Simulation summary

Experimentally, La2O3 (P-3m1) has a static permittivity of 30 (approximate).
Q: What does r2SCAN meta-GGA give for lanthanum(III) oxide (La2O3) [Cmc21]?
A: The static dielectric constant is 27.0.

Q: What does r2SCAN with spin-orbit coupling give for YLi2SbS4 [C2]?
A: The r2SCAN Rashba coefficient αR at the CBM is 3.05 eV Å, the uniaxial spin fraction at the CB edge (r2SCAN) is 100 %, the overall single-axis fraction of the CBM spin texture (r2SCAN) is 100 % and the valley splitting Δv of the valence band edge at the r²SCAN level is 0.000 meV.

Task: estimate the r2SCAN meta-GGA result for Ir5Fe [P4/mmm].
Answer: current spin polarization (I_maj − I_min)/(I_maj + I_min) 0.0 %, minimum plasma frequency over all directions 4.32 eV, max. eigenvalue of the ωp tensor 6.64 eV, ρλ product 7.3 10⁻¹⁶ Ω m², resistivity–mean free path product along the most favorable axis 6.1 10⁻¹⁶ Ω m² and ρ0λ along the worst transport axis 12.0 10⁻¹⁶ Ω m²

Task: estimate the DFT (PBEsol) result for TiMoH4 [P4/mmm].
Answer: ρ 5.90 g/cm3 and electronic DOS g(EF) 0.44 per eV per atom

Q: What does phonons alone in r2SCAN, at 300 K give for YPd5Al2 [I4/mmm]?
A: The r2SCAN electron mean free path at 300 K is 26.7 nm.

Task: estimate the linear response in PBEsol result for Be4AgLi [F-43m].
Answer: electron-phonon coupling constant λ 0.21

Task: estimate the HSE06 hybrid DFT result for LaHSe [P63/mmc].
Answer: calculated Eg 2.93 eV

Task: estimate the phonons alone in r2SCAN, at 300 K result for YRu2Ge2 [I4/mmm].
Answer: r2SCAN electron mean free path at 300 K 7.9 nm

Q: What does r2SCAN+rVV10 give for Sn2OS [P4/nmm]?
A: The net magnetic moment μ is 0.00 μB per atom.

Task: estimate the DFT-LDA result for CaGe3 [Cmcm].
Answer: formation enthalpy -0.32 eV atom⁻¹

Task: estimate the r2SCAN+rVV10 result for Ni2Ca2CN [P4/mmm].
Answer: formation enthalpy -0.38 eV atom⁻¹

Q: What does r2SCAN meta-GGA give for zirconium(III) fluoride (ZrF3) [P4/n]?
A: The electronic dielectric constant is 3.79, the frequency of the lowest-lying optical mode is -83 1/cm, the frequency of the highest optical mode at the Γ point (LO–TO splitting included) is 637 1/cm, the greatest of the three principal refractive indices is 2.33 and the largest principal Born effective charge of Zr is 5.64 e.